First-principles data

Calculations on a N_O-N_O pair in monoclinic ZrO2 (P21/c) (charge +3, spin 1/2, on the O site with 3 Zr at a mean 2.09 Å and the O site with 3 Zr at a mean 2.09 Å, about C1 symmetry, nucleus: N with 1 N at 1.18 Å and 3 Zr at 2.36 to 2.86 Å, part of the defect and with the most spin, mean of 2 alike) with hybrid DFT (HSE06) yield a site-projected net spin of p character (PAW sphere) of 0.239 electrons.

With hybrid DFT (HSE06), we obtain for a H_i-Mg_B pair in cubic BN (charge +1, spin 1/2, about Cs symmetry, nucleus: N with 4 B at 1.55 to 1.57 Å, 2.36 Å from the atom with the most spin) (remark: probably depends on the cell's size) a site-projected net spin of p character (PAW sphere) of 0.050 electrons.

Calculations on Y on Hf's site next to interstitial H in monoclinic HfO2 (P21/c) (charge +1, spin 1/2, about C1 symmetry, nucleus: O with 3 Hf at 2.06 to 2.16 Å, 2.64 Å from the atom with the most spin) with hybrid DFT (HSE06) yield a site-projected net spin of p character (PAW sphere) of 0.075 electrons.